DFT results

- otherwise H-covered Si(110), band of the scissor of SiH2 bonded to C and Si (one mode per cell) at the reacting site after the step SiH3CH3(g) → SiH2CH3* + H* (at two bonded surface atoms (bare Si and bare Si)), 1.3 nm² cell: r2SCAN+rVV10 (remark: not checked against measurements; this method's intensities are noisy on Si and Ge, and weak ones by twofold or more; the product may have lower forms) infrared intensity (per cell, field normal to the surface) 0.0 km/mol
- (101)-oriented alpha-cristobalite SiO2 with 4.9 surface NH2 sites per nm², band of the C-H stretch of CH2 bonded to C and N (the lower in wavenumber of 2 such; 5 modes per cell) at the reacting site after the step N-H* + Hf(NEtMe)4 → N-Hf(NEtMe)3* + HNEtMe, simulation cell of 1.6 nm²: PBEsol (remark: not checked against measurements; one of several forms of this termination; the product may have lower forms; rough, from few k-points) infrared intensity (per cell, summed over both in-plane directions) 320 km/mol